Calculated properties

When an unsupported 8-cation-layer ZrO2 (011) slab cleaved from the monoclinic P21/c phase (with 3 H2O taken up on each face per 38 Å² cell) is calculated with one-shot HSE06 on r²SCAN+rVV10 orbitals and geometries (remark: not checked against measurements; sensitive to the arrangement of H; the k-mesh can miss a band edge), the average ionization potential of the two surfaces is 6.80 eV, the electron affinity referenced to the mean vacuum level of the two surfaces is 1.23 eV and the computed bandgap energy (counting any surface states) is 5.58 eV.
We ran one-shot HSE06 on r²SCAN+rVV10 orbitals and geometries on an unsupported 5-cation-layer Hf0.5Zr0.5O2 (111) slab cleaved from the monoclinic P21/c phase (Hf and Zr in alternate planes, with 2 × (O replaced by 2 F) on each face per 49 Å² cell) (remark: this method missed its lab check; the k-mesh can miss a band edge) and found that its ionization energy from the bulk VBM at the surface with the higher vacuum level is 9.25 eV and its depth of the bulk valence band maximum below the lower of the two surface vacuum levels is 9.19 eV.
When a free-standing (010) film of 6 cation layers cut from monoclinic (P21/c) HfO2 (with 2 HF taken up on each face per 26 Å² cell) is calculated with r²SCAN+rVV10 (remark: the same calculation in HSE06 missed its lab check; sensitive to the arrangement of H; the k-mesh can miss a band edge), the IP (bulk VBM, average of both sides) is 7.55 eV.